Calculated properties

cadmium metatitanate (#161), lattice parameters set to MgTiO₃ values
functional: G0W0+BSE
exciton binding energy (lowest direct state): 0.375 eV
refractive index at 589 nm including excitonic effects: 2.370

Pd₅Ag₄ (#139)
functional: EAM (force field)
Hill shear modulus: 39.20 GPa
isotropic Young's modulus in the Voigt–Reuss–Hill (VRH) scheme: 108.0 GPa
elastic stiffness constant C11: 208.7 GPa
elastic stiffness constant C12: 94.56 GPa
elastic stiffness constant C13: 132.8 GPa
elastic stiffness constant C33: 178.9 GPa

AgAlCl₃Br (#1)
functional: PBEsol
K0: 6 GPa

AgMn₂TlTe₄ (#121)
functional: HSE06
theoretical Eg: 1.4 eV

LaAuSb (#186)
functional: PBEsol
elastic stiffness constant C33: 76.42 GPa
elastic stiffness constant C44: 37.52 GPa
intraband plasma frequency ωp (isotropic average): 2.490 eV
bare in-plane plasma frequency ωp,ab: 1.585 eV
ωp ∥ c: 3.686 eV
direction-averaged ρλ: 28.83 10⁻¹⁶ Ω m²

NbPt₆Sn (#123)
functional: rMS-RPBEl
remark: doubtful: it includes the strain energy of another functional's geometry
enthalpy of formation: -0.5 eV/atom

InGa2BP4 (Pm)
functional: HISS
theoretical Eg: 1.6 eV

Zn₂TiSnO₆ (#146), lattice parameters set to Zn₂TiGeO₆ values
functional: HSE06
remark: without LO-TO splitting
highest optical phonon frequency at Γ: 838 cm⁻¹